DFT results

Q: What does ωB97M-V/SMD//B3LYP-D4 give for TS2 of the aqueous Ge(SiH3)(OH)2-SiH3 + H2O reaction (Ge–Si cleavage, cluster model of SiGe) (3 further explicit waters, in pure water, associative path; at this point: Ge-Si breaks)?
A: The Ge-Si Wiberg bond order (bond to the leaving group) is 0.17, the intrinsic atomic orbital charge on the central Ge is 1.26 e and the intrinsic atomic orbital charge on the leaving Si is -0.26 e.

Q: What does ωB97M-V/SMD//B3LYP-D4 give for the first intermediate in the aqueous oxidation of the Ge-Si bond of GeH(SiH3)2-SiH3 (a cluster model of SiGe) by HO2⁻ (3 further explicit waters, etchant at 1 mol/L, multistep oxidation; at this point: with the bond whole)?
A: The Ge-Si Wiberg bond order (bond to the leaving group) is 0.63, the intrinsic atomic orbital charge on the central Ge is -0.28 e and the intrinsic atomic orbital charge on the leaving Si is 0.74 e.

Task: estimate the ωB97M-V/SMD//B3LYP-D4 result for the transition state in the aqueous cleavage of the Ge-Si bond of Ge(GeH3)2(OH)-SiH3 (a cluster model of SiGe) by water (3 further explicit waters, in pure water, direct path with no adduct; at this point: Ge-O forms, Ge-Si breaks and H transfer).
Answer: Ge-Si Wiberg bond order (bond to the leaving group) 0.21, intrinsic atomic orbital charge on the central Ge 0.81 e, intrinsic atomic orbital charge on the leaving Si -0.23 e and Ge-O Wiberg bond order (forming bond) 0.51

Task: estimate the ωB97M-V/SMD//B3LYP-D4 result for the intermediate in the aqueous cleavage of the Ge-Si bond of Ge(OSiH3)(SiH3)2-SiH3 (a cluster model of SiGe under its native oxide) by HF2⁻ (3 further explicit waters, etchant at 1 mol/L, associative path; at this point: adduct).
Answer: Ge-Si Wiberg bond order (bond to the leaving group) 0.96, intrinsic atomic orbital charge on the central Ge 0.32 e, intrinsic atomic orbital charge on the leaving Si 0.44 e and Ge-F Wiberg bond order (new bond) 0.16

Q: What does ωB97M-V/SMD//B3LYP-D4 give for the second transition state in the aqueous oxidation of the Ge-Si bond of GeH3-SiH3 (a cluster model of SiGe) by HO2⁻ (3 further explicit waters, etchant at 1 mol/L, multistep oxidation; at this point: Ge-O forms, Ge-Si breaks, O-O breaks and H transfer)?
A: The Ge-Si Wiberg bond order (bond to the leaving group) is 0.61, the intrinsic atomic orbital charge on the central Ge is 0.05 e, the intrinsic atomic orbital charge on the leaving Si is 0.75 e and the Ge-O Wiberg bond order (forming bond) is 0.14.

Task: estimate the ωB97M-V/SMD//B3LYP-D4 result for the first transition state in the aqueous oxidation of the Ge-Si bond of Ge(SiH3)(OH)2-SiH3 (a cluster model of SiGe) by peracetic acid with HF (3 further explicit waters, etchant at 1 mol/L, its parts already together, multistep oxidation; at this point: Si-O forms).
Answer: Ge-Si Wiberg bond order (bond to the leaving group) 0.94, intrinsic atomic orbital charge on the central Ge 0.81 e and intrinsic atomic orbital charge on the leaving Si 0.50 e

Task: estimate the ωB97M-V/SMD//B3LYP-D4 result for the first transition state in the aqueous cleavage of the Ge-Si bond of Ge(SiH3)3-SiH3 (a cluster model of SiGe) by OH⁻ (3 further explicit waters, etchant at 1 mol/L, direct path with no adduct; at this point: Ge-O forms and Ge-Si breaks).
Answer: Ge-Si Wiberg bond order (bond to the leaving group) 0.78, intrinsic atomic orbital charge on the central Ge -0.03 e, intrinsic atomic orbital charge on the leaving Si 0.18 e and Ge-O Wiberg bond order (forming bond) 0.22

Task: estimate the ωB97M-V/SMD//B3LYP-D4 result for the first saddle point along the reaction coordinate for Ge–Si cleavage by OH⁻ in water (SiGe modeled as a Ge(OH)2F-SiH3 cluster) (3 further explicit waters, etchant at 1 mol/L, associative path; at this point: Ge-O forms and H transfer).
Answer: Ge-Si Wiberg bond order (bond to the leaving group) 0.91, intrinsic atomic orbital charge on the central Ge 1.36 e, intrinsic atomic orbital charge on the leaving Si 0.43 e and Ge-O Wiberg bond order (forming bond) 0.10

Q: What does ωB97M-V/SMD//B3LYP-D4 give for the first transition state in the aqueous oxidation of the Ge-Si bond of Ge(OSiH3)3-SiH3 (a cluster model of SiGe under its native oxide) by HO2⁻ (3 further explicit waters, etchant at 1 mol/L, multistep oxidation; at this point: Ge-O forms) (remark: the vibrations don't confirm a saddle)?
A: The Ge-Si Wiberg bond order (bond to the leaving group) is 0.91, the intrinsic atomic orbital charge on the central Ge is 1.30 e, the intrinsic atomic orbital charge on the leaving Si is 0.47 e and the Ge-O Wiberg bond order (forming bond) is 0.03.

Q: What does ωB97M-V/SMD//B3LYP-D4 give for the transition state in the aqueous cleavage of the Ge-Si bond of GeH2(SiH3)-SiH3 (a cluster model of SiGe) by HF2⁻ (3 further explicit waters, etchant at 1 mol/L, direct path with no adduct; at this point: Ge-F forms, Ge-Si breaks and H transfer)?
A: The Ge-Si Wiberg bond order (bond to the leaving group) is 0.17, the intrinsic atomic orbital charge on the central Ge is 0.62 e, the intrinsic atomic orbital charge on the leaving Si is -0.04 e and the Ge-F Wiberg bond order (forming bond) is 0.49.

Task: estimate the ωB97M-V/SMD//B3LYP-D4 result for the intermediate in the aqueous cleavage of the Ge-Si bond of Ge(SiH3)(OH)2-SiH3 (a cluster model of SiGe) by HF with acetic acid (3 further explicit waters, etchant at 1 mol/L, its parts already together, associative path; at this point: adduct).
Answer: Ge-Si Wiberg bond order (bond to the leaving group) 0.93, intrinsic atomic orbital charge on the central Ge 0.90 e, intrinsic atomic orbital charge on the leaving Si 0.41 e and Ge-F Wiberg bond order (new bond) 0.38

Q: What does ωB97M-V/SMD//B3LYP-D4 give for the second transition state in the aqueous oxidation of the Ge-Si bond of Ge(SiH3)(OH)2-SiH3 (a cluster model of SiGe) by HOCl (3 further explicit waters, etchant at 1 mol/L, multistep oxidation; at this point: H transfer)?
A: The Ge-Si Wiberg bond order (bond to the leaving group) is 0.53, the intrinsic atomic orbital charge on the central Ge is 0.59 e and the intrinsic atomic orbital charge on the leaving Si is 0.78 e.